Computed values

Calculations on HgI₃Na (space group C2/c) with r2SCAN+rVV10 yield a magnetic moment of 0.00 Bohr magnetons per atom.
Calculations on AlAs₄Ge₂Nd₂ (space group C2/m) with r²SCAN (remark: 4f moments left out) yield a magnetic moment of 0.00 Bohr magnetons per atom.
With r²SCAN, we obtain for D0a NbPt₃ a magnetic moment of 0.00 Bohr magnetons per atom.
With r2SCAN0, we obtain for Ca₁₆GeO₄₈Zr₁₅ (space group P1̄) a magnetic moment of 0.00 Bohr magnetons per atom.
Calculations on B2O3 (space group R-3c) with r²SCAN yield a magnetic moment of 0.00 Bohr magnetons per atom.
Calculations on Zn4B6O12Se (space group I-43m) with r2SCAN+rVV10 yield a magnetic moment of 0.00 Bohr magnetons per atom.
Calculations on Pb2Nb2O7 (space group Cmc21) with HSE yield a magnetic moment of 0.00 Bohr magnetons per atom.
With r²SCAN, we obtain for GeSi2O6 (space group C2/c) a magnetic moment of 0.00 Bohr magnetons per atom.